DFT results

| crystal | space group | case | theory | remark | result |
|---|---|---|---|---|---|
| cubic Sr6GeO8 | Fm-3m | indium-on-strontium substitution, 8.33% In doping | HSE06 | - | calculated widest band gap in the vicinity of the Fermi level 2.383 eV; calculated ε(lowest unoccupied) − ε(highest occupied) 0.000 eV |
| Y3PSb2 | I4/mmm | - | PET-OMAD-S (machine-learned potential) | - | incompressibility 69 GPa |
| TaP | I41md | Cl substituting for P, 1 in 18 | r²SCAN | - | calculated ε(lowest unoccupied) − ε(highest occupied) 0.000 eV |
| V4C3 | R-3m | (11-20) surface, 7.2 Å film | r²SCAN | - | average distance from each atom to its closest neighbor 1.947 Å; vertical distance between the film's topmost and bottommost nuclei 5.941 Å; smallest interatomic separation 1.886 Å |
| monoclinic Rh2SrAs2 (001) | P21/c | 16.7 Å thick layer | r²SCAN | - | vacuum work function 4.2 eV |
| monoclinic Ga3AlIn2N6 | Pm | - | PET-MAD-S 1.6+D3(BJ) (machine-learned potential) | - | shear modulus (VRH average) 90.13 GPa; Hill Young's modulus E_H 230.9 GPa; highest zone-center phonon frequency of the computed cell 747.1 cm^-1; ΔE_mix vs. Pmn21 InGa2N3 and Pmn21 InAl2N3 -2.814 meV/atom; Poisson's ratio (Voigt–Reuss–Hill average) 0.281; empirical Vickers hardness estimate 13.61 GPa |
| Nb2Ni7 | C2/m | - | r2SCAN+rVV10 | - | near-Fermi-level density of states (DOS, window half-width ≈ 0.2 eV) 0.724 states/eV per atom |
| hexagonal MnZr3Sc3Sb2 | P-62m | - | PBEsol | doubtful: it relaxed to a cell whose proportions differ from the given one's by over 8% | net magnetic moment μ 0.1 Bohr magnetons per atom |